{"compound": "MgPt3 intermetallic", "space_group": "Cmmm", "system": "Cd at the Mg position (Cd_Mg), substitution level 1/8", "method": "optB86b-vdW", "density of states within about 0.4 eV of the Fermi energy [states/eV per atom]": 0.677}